{"formula": "orthorhombic FeCu2O4", "sg": "Imma, orthorhombic", "xc": "r2SCAN+U shifted to the HSE06 gap", "theoretical absorption onset energy minus bandgap [eV]": 0.21, "direct absorption edge (α = 10 μm⁻¹) [eV]": 1.80, "direct-transition absorption coefficient α(589 nm) [per μm]": 21, "ideal solar cell efficiency for a 0.5 μm thick absorber with direct absorption only [%]": 24.8}
{"formula": "triclinic C13H6F5N", "sg": "P-1, triclinic", "xc": "r2SCAN+rVV10 shifted to the HSE06 gap", "theoretical absorption onset energy minus bandgap [eV]": 0.04, "direct absorption edge (α = 10 μm⁻¹) [eV]": 3.20, "direct-transition absorption coefficient α(589 nm) [per μm]": 0.00, "ideal solar cell efficiency for a 0.5 μm thick absorber with direct absorption only [%]": 3.1}
{"formula": "tetragonal CuReO4 (copper(I) perrhenate)", "sg": "I41cd, tetragonal", "xc": "r2SCAN shifted to the HSE06 gap", "theoretical absorption onset energy minus bandgap [eV]": 0.05, "direct absorption edge (α = 10 μm⁻¹) [eV]": 2.78, "direct-transition absorption coefficient α(589 nm) [per μm]": 0.00, "ideal solar cell efficiency for a 0.5 μm thick absorber with direct absorption only [%]": 8.6}
{"formula": "triclinic C12H9Br2IN2Zn", "sg": "P-1, triclinic", "xc": "r2SCAN+rVV10 shifted to the HSE06 gap", "theoretical absorption onset energy minus bandgap [eV]": 0.07, "direct absorption edge (α = 10 μm⁻¹) [eV]": 2.86, "direct-transition absorption coefficient α(589 nm) [per μm]": 0.00, "ideal solar cell efficiency for a 0.5 μm thick absorber with direct absorption only [%]": 9.0}
{"formula": "orthorhombic AlLi3Sb2", "sg": "Ibam, orthorhombic", "xc": "r2SCAN shifted to the HSE06 gap", "theoretical absorption onset energy minus bandgap [eV]": 1.16, "direct absorption edge (α = 10 μm⁻¹) [eV]": 2.29, "direct-transition absorption coefficient α(589 nm) [per μm]": 2.9, "ideal solar cell efficiency for a 0.5 μm thick absorber with direct absorption only [%]": 5.4}
{"formula": "monoclinic RhAsS4", "sg": "C2/m, monoclinic", "xc": "r2SCAN+rVV10 shifted to the HSE06 gap", "theoretical absorption onset energy minus bandgap [eV]": 0.25, "direct absorption edge (α = 10 μm⁻¹) [eV]": 1.92, "direct-transition absorption coefficient α(589 nm) [per μm]": 20, "ideal solar cell efficiency for a 0.5 μm thick absorber with direct absorption only [%]": 23.5}
{"formula": "C28H22N4", "sg": "P-1", "xc": "r2SCAN+rVV10 shifted to the HSE06 gap", "theoretical absorption onset energy minus bandgap [eV]": 0.03, "direct absorption edge (α = 10 μm⁻¹) [eV]": 2.76, "direct-transition absorption coefficient α(589 nm) [per μm]": 0.00, "ideal solar cell efficiency for a 0.5 μm thick absorber with direct absorption only [%]": 8.7}
{"formula": "hexagonal ZnTe (zinc telluride)", "sg": "P63mc, hexagonal", "xc": "r2SCAN+rVV10 shifted to the HSE06 gap", "theoretical absorption onset energy minus bandgap [eV]": 0.04, "direct absorption edge (α = 10 μm⁻¹) [eV]": 3.40, "direct-transition absorption coefficient α(589 nm) [per μm]": 0.00, "ideal solar cell efficiency for a 0.5 μm thick absorber with direct absorption only [%]": 14.4}
{"formula": "rhombohedral Bi2RaLi4", "sg": "R-3m, rhombohedral", "xc": "r2SCAN shifted to the HSE06 gap + spin-orbit coupling", "theoretical absorption onset energy minus bandgap [eV]": 0.40, "direct absorption edge (α = 10 μm⁻¹) [eV]": 1.54, "direct-transition absorption coefficient α(589 nm) [per μm]": 30, "ideal solar cell efficiency for a 0.5 μm thick absorber with direct absorption only [%]": 4.5}
{"formula": "orthorhombic UCdPb2O8", "sg": "Cmmm, orthorhombic", "xc": "r2SCAN shifted to the HSE06 gap", "theoretical absorption onset energy minus bandgap [eV]": 0.54, "direct absorption edge (α = 10 μm⁻¹) [eV]": 3.67, "direct-transition absorption coefficient α(589 nm) [per μm]": 0.00, "ideal solar cell efficiency for a 0.5 μm thick absorber with direct absorption only [%]": 3.4}
{"formula": "alpha-iron(II) molybdate", "sg": "C2/m, monoclinic", "xc": "r2SCAN+U shifted to the HSE06 gap", "theoretical absorption onset energy minus bandgap [eV]": 0.15, "direct absorption edge (α = 10 μm⁻¹) [eV]": 2.23, "direct-transition absorption coefficient α(589 nm) [per μm]": 1.3, "ideal solar cell efficiency for a 0.5 μm thick absorber with direct absorption only [%]": 20.2}
{"formula": "orthorhombic Pb4NaRb3", "sg": "Cmcm, orthorhombic", "xc": "r2SCAN shifted to the HSE06 gap", "theoretical absorption onset energy minus bandgap [eV]": 0.36, "direct absorption edge (α = 10 μm⁻¹) [eV]": 1.05, "direct-transition absorption coefficient α(589 nm) [per μm]": 56, "ideal solar cell efficiency for a 0.5 μm thick absorber with direct absorption only [%]": 11.6}